{"formula": "Na3Y3Se5S", "sg": "Cm", "case": "at 2 GPa", "xc": "r2SCAN meta-GGA", "first-shell Na bond distance (max.) [angstrom]": 3.010, "volumetric change [%]": -4.225}
{"formula": "LiNa5S6", "sg": "#38", "case": "at p = 1 GPa", "xc": "GGA-PBE", "first-shell Na bond distance (max.) [angstrom]": 2.927, "volumetric change [%]": -3.404}
{"formula": "F6LiMg2Na", "sg": "#38", "case": "at p = 2.5 GPa", "xc": "r2SCAN meta-GGA", "first-shell Na bond distance (max.) [angstrom]": 2.547, "volumetric change [%]": -3.163}
{"formula": "LiNa2Ni3O6", "sg": "#2", "case": "-1.5% (010) biaxial strain", "xc": "GGA-PBEsol", "first-shell Na bond distance (max.) [angstrom]": 2.322, "relative change in the (010) interplanar spacing [%]": 1.319}
{"formula": "AgH2NaO2", "sg": "#18", "case": "+3% uniaxial strain parallel to [100]", "xc": "GGA-PBEsol", "first-shell Na bond distance (max.) [angstrom]": 2.330, "avg. transverse strain εT [%]": -0.955}
{"formula": "FeNa2O3", "sg": "#36", "xc": "GGA-PBEsol", "first-shell Na bond distance (max.) [angstrom]": 2.387}
{"formula": "disodium carbonate", "sg": "#12", "case": "-1.2% (001) biaxial strain", "xc": "GGA-PBE", "first-shell Na bond distance (max.) [angstrom]": 2.695, "relative change in the (001) interplanar spacing [%]": 1.250}
{"formula": "NaLiTaNbO6", "sg": "C2", "case": "-1% biaxial strain in the (100) plane", "xc": "GGA-PBE", "first-shell Na bond distance (max.) [angstrom]": 2.474, "relative change in the (100) interplanar spacing [%]": 0.454}